## bare Ru(0001), ordered monolayer of the carboxylic acid C5H10O2 (R-COOH → RCOO* + ½ H2, R = butyl), 5.29 molecules per nm², 1 per cell
BEEF-vdW on rev-vdW-DF2 geometries results
remark: not checked against measurements
reaction energy per molecule (from the uncoated surface and the gas, negative if favourable): -1.18 eV
work function of the uncoated surface: 5.23 eV

## amorphous SiO2 with 4.1 OH per nm², reaction [CH3O3S]* + MoO2Cl2 → Cl* + [CH3O3S]MoO2Cl at a full inhibitor layer of methanesulfonic acid (bound by MeSO3H + OH* → CH3SO3* + H2O; 3.4 per nm²), 1.45 nm² cell
ωB97M-V//r2SCAN+rVV10 results
remark: not checked against measurements; an unconfirmed saddle; one patch of a glass that a learned potential made; the slab has a lower form
transition-state energy (relative to the separated reactants): 0.81 eV
activation barrier (from the adsorbed state): 1.49 eV

## gas-phase reaction Y(OMe)3 → YH(OMe)2 + HCHO
CCSD(T)//PBE0-D3(BJ) results
remark: not checked against measurements
reaction enthalpy at 298 K: 263.0 kJ/mol

## monoclinic (P21/c) HfO2 with La on 6.25% of the cation sites and Ta on 6.25% of the cation sites, clamped to the polar phase's (001) plane at -2% biaxial strain, in its own lowest orientation, one quasi-random Hf28La2Ta2O64 cell
DFT-LDA results
remark: not checked against measurements
shortest edge of the pseudocubic cell: 4.917 Å
middle edge of the pseudocubic cell: 5.099 Å
longest edge of the pseudocubic cell: 5.316 Å

## dissociative electron attachment to gas-phase MnI(CO)3 producing MnI(CO)2⁻ and CO
ωB97M-V//ωB97X-D3(BJ) results
remark: not checked against measurements; the double hybrid and the other functionals disagree; a ground state's spin is unsure; spin-contaminated
thermochemical threshold energy at 0 K: -1.18 eV

## amorphous HfO2 with 6.7 F/nm², ligand transfer F* + HCOOH → HCOO* + HF, which hands HCOO to a top Hf atom (originally bonded to 5 F and 1 O), in-plane supercell area: 1.19 nm2
r2SCAN+rVV10 results
remark: one patch of a glass that a learned potential made; the surface is metastable, as it has a lower form
Bader charge of the reacting F atom at the transition state: -0.77 e
Bader charge of the reacting H atom at the transition state: 0.70 e

## phosphorus-doped oxide (PSG) with 1 P per 8 Si (Si32P4O74 cell), reaction P=O + HF → P(F)-OH of one molecule with one P=O bond, at one 1.45 Å bond picked as typical, with the attacked P bonded to O at 1.45, O at 1.57, O at 1.57 and O at 1.58 Å, and the double bond's O to 1 P, with the molecule beside it, before it reacts
r2SCAN+rVV10 results
remark: the glass is a bond-switching model
distance from the attacked P to the double bond's O: 1.46 Å
distance from the attacked P to the molecule's F: 3.84 Å
distance from the molecule's F to the transferred H: 0.97 Å
distance from the double bond's O to the transferred H: 1.54 Å

## zirconium tin phosphide Zr5Sn3P (P63/mcm), geometry optimized at the r²SCAN level
r2SCAN + SOC + Boltzmann transport with a constant mean free path results
remark: the same calculation in r2SCAN missed its lab check
apparent carrier density from the size of the mean Hall coefficient at 295 K: 1.00 ×10²² cm⁻³
Hall mobility at 295 K per nm of mean free path: 2.44 cm²/(V s)

## SiF2N(CH3)2* decomposition to N(CH3)2* + SiF2* on an Si-terminated IrSi(011) slab with axes labelled so that b < a < c
harmonic transition-state theory on optB88-vdW//rev-vdW-DF2 results
remark: the same calculation in rev-vdW-DF2 missed its lab check on barriers
log10 of the forward rate constant in s⁻¹ (200 °C): 7.8
log10 of the forward rate constant in s⁻¹ (300 °C): 8.8
log10 of the forward rate constant in s⁻¹ (400 °C): 9.5
log10 of the backward rate constant in s⁻¹ (300 °C, per site at unit coverages): 10.1

## the gas-phase ion-pair formation e⁻ + SO2H2 → HSO2⁺ (rearranged) + H⁻ + e⁻
r2SCAN-D4//ωB97X-D3(BJ) results
remark: not checked against measurements
thermochemical threshold energy at 0 K: 10.27 eV

## reaction IrO2F(g) + e⁻ → IrO2⁺(g) + F⁻(g) + e⁻
PBE0-D3(BJ)//ωB97X-D3(BJ) results
remark: not checked against measurements
thermochemical threshold energy at 0 K: 11.35 eV

## CHCHCH_ads → CHCHC_ads + H_ads on silicon-terminated TiSi2(111) with the C54 structure
RPBE//rev-vdW-DF2 results
remark: not checked against measurements
reaction energy (each species adsorbed separately): 0.59 eV